HSE06 predicts that a Si vacancy with added 3 H near the interface of Si3N4 on Si(001) (1.2 Å into the Si from interface 1) (remark: one site in one model; the defect moves or rebonds away from this site; includes a wider rearrangement of the stack; a nearby site is lower; a lower state of another sort isn't counted; its depth differs with its charge; not checked against measurements) has a total binding energy with respect to 3 isolated H atoms (positive = stable), with the charge state held at +1 of 9.91 eV.